[r²SCAN+U] LiFeBO3 (P1, #1): electron density of states mass = 0.59 m_e, effective density of conduction states at 300 K = 1.1e+19 per cm³, distance to the next conduction band of its spin = 0.26 eV, distance to the conduction bottom of the other spin = 0.06 eV, hole density of states mass = 28 m_e, effective density of valence states at 300 K = 3.7e+21 per cm³
[DFT-r2SCAN] LiSr3RuO6 (R-3c, #167): electron density of states mass = 10 m_e, effective density of conduction states at 300 K = 8.4e+20 per cm³, distance to the next conduction band of its spin = 0.00 eV, hole mass = 9.0 m_e, hole density of states mass = 18 m_e, effective density of valence states at 300 K = 1.9e+21 per cm³
[DFT-r2SCAN] CsCl-type sodium chloride: electron density of states mass = 0.38 m_e, effective density of conduction states at 300 K = 6e+18 per cm³, distance to the next conduction band = 4.16 eV, hole mass = 1.3 m_e, hole density of states mass = 4.5 m_e, effective density of valence states at 300 K = 2.4e+20 per cm³
[DFT-r2SCAN] Co2MnSe4 (Fd-3m, #227): electron density of states mass = 1.8 m_e, effective density of conduction states at 300 K = 6.1e+19 per cm³, distance to the next conduction band of its spin = 0.08 eV, hole mass = 4.6 m_e, hole density of states mass = 19 m_e, effective density of valence states at 300 K = 2.1e+21 per cm³
[r²SCAN+rVV10] C16H12Cl3NO3 (P-1, #2): electron density of states mass = 16 m_e, effective density of conduction states at 300 K = 1.6e+21 per cm³, distance to the next conduction band = 0.13 eV, hole mass = 3.8 m_e, hole density of states mass = 5.8 m_e, effective density of valence states at 300 K = 3.5e+20 per cm³
[DFT-r2SCAN] CaYIO6 (P-31c): electron density of states mass = 0.75 m_e, effective density of conduction states at 300 K = 1.6e+19 per cm³, distance to the next conduction band = 0.38 eV, hole mass = 6.3 m_e, hole density of states mass = 18 m_e, effective density of valence states at 300 K = 2e+21 per cm³
[r²SCAN+rVV10] C6H8N2OS (P2_1/c, #14): electron density of states mass = 8.8 m_e, effective density of conduction states at 300 K = 6.6e+20 per cm³, distance to the next conduction band = 0.00 eV, hole mass = 6.7 m_e, hole density of states mass = 7.6 m_e, effective density of valence states at 300 K = 5.3e+20 per cm³
[DFT-r2SCAN] MgPdO3 (R3c, #161): electron density of states mass = 3.6 m_e, effective density of conduction states at 300 K = 1.7e+20 per cm³, distance to the next conduction band = 0.62 eV, hole mass = 2.2 m_e, hole density of states mass = 5.8 m_e, effective density of valence states at 300 K = 3.5e+20 per cm³
[DFT-r2SCAN] CsBrF4 (Immm): electron density of states mass = 7.1 m_e, effective density of conduction states at 300 K = 4.7e+20 per cm³, distance to the next conduction band = 0.00 eV, hole mass = 4.3 m_e, hole density of states mass = 6.7 m_e, effective density of valence states at 300 K = 4.3e+20 per cm³
[r²SCAN+rVV10] CuScTe2 (P3m1, #156): electron density of states mass = 1.9 m_e, effective density of conduction states at 300 K = 6.6e+19 per cm³, distance to the next conduction band = 1.10 eV, hole mass = 0.37 m_e, hole density of states mass = 1.1 m_e, effective density of valence states at 300 K = 3e+19 per cm³
[r²SCAN+rVV10] NaLa2CuS4 (Cmcm, #63): electron density of states mass = 1.1 m_e, effective density of conduction states at 300 K = 3.1e+19 per cm³, distance to the next conduction band = 0.00 eV, hole mass = 1.4 m_e, hole density of states mass = 3.2 m_e, effective density of valence states at 300 K = 1.4e+20 per cm³
[DFT-r2SCAN] RbZn4AsP2 (P4/mmm, #123): electron density of states mass = 0.53 m_e, effective density of conduction states at 300 K = 9.6e+18 per cm³, distance to the next conduction band = 1.03 eV, hole mass = 0.57 m_e, hole density of states mass = 2.6 m_e, effective density of valence states at 300 K = 1e+20 per cm³
[r²SCAN+rVV10] K3Pm2AcSe6 (C2/m, #12): electron density of states mass = 1.2 m_e, effective density of conduction states at 300 K = 3.2e+19 per cm³, distance to the next conduction band = 0.33 eV, hole mass = 0.91 m_e, hole density of states mass = 1.6 m_e, effective density of valence states at 300 K = 5e+19 per cm³
[r²SCAN+rVV10] C22H30MgO10 (P-1, #2): electron density of states mass = 8.6 m_e, effective density of conduction states at 300 K = 6.3e+20 per cm³, distance to the next conduction band = 0.24 eV, hole mass = 15 m_e, hole density of states mass = 12 m_e, effective density of valence states at 300 K = 1.1e+21 per cm³
[r²SCAN+rVV10] Rb5I3Br2 (C2/m): electron density of states mass = 0.36 m_e, effective density of conduction states at 300 K = 5.4e+18 per cm³, distance to the next conduction band = 1.31 eV, hole mass = 3.0 m_e, hole density of states mass = 3.8 m_e, effective density of valence states at 300 K = 1.9e+20 per cm³
[r²SCAN+rVV10] C10H10BiN11 (Cmc2_1, #36): electron density of states mass = 6.0 m_e, effective density of conduction states at 300 K = 3.6e+20 per cm³, distance to the next conduction band = 0.00 eV, hole mass = 5.3 m_e, hole density of states mass = 8.6 m_e, effective density of valence states at 300 K = 6.4e+20 per cm³